Calculated properties

With r2SCAN meta-GGA, we obtain for Pt12GaSn3 (space group P4/mmm) an unscreened free-electron (Drude) plasma energy of 2.09 eV, a lowest of the three principal unscreened plasma energies of 1.42 eV, a lowest plasmon energy of 22.48 eV, an opaque-surface solar absorptance α_sol of 42 %, a light transmittance τv of a 10 nm layer of 10 % and a hyperbolic window width of 0.00 eV.
With r2SCAN meta-GGA, we obtain for Mg2Rh4SnGe (space group P4/mmm) an unscreened free-electron (Drude) plasma energy of 4.39 eV, a lowest plasmon energy of 18.97 eV, an opaque-surface solar absorptance α_sol of 48 %, a light transmittance τv of a 10 nm layer of 28 %, a hyperbolic window width of 0.00 eV and a mean interband ε″ (800–2500 nm) of 22.
With r2SCAN meta-GGA, we obtain for BaIrAgGa2 (space group P4/mmm) an unscreened free-electron (Drude) plasma energy of 2.77 eV, a lowest of the three principal unscreened plasma energies of 2.23 eV, a lowest plasmon energy of 11.88 eV, an opaque-surface solar absorptance α_sol of 63 %, a light transmittance τv of a 10 nm layer of 34 % and a hyperbolic window width of 0.00 eV.
Calculations on Sc3CuGa2 (space group P-3m1) with r2SCAN meta-GGA yield an unscreened free-electron (Drude) plasma energy of 2.75 eV, a lowest of the three principal unscreened plasma energies of 2.61 eV, a lowest plasmon energy of 13.87 eV, an opaque-surface solar absorptance α_sol of 48 %, a light transmittance τv of a 10 nm layer of 25 % and a hyperbolic window width of 0.00 eV.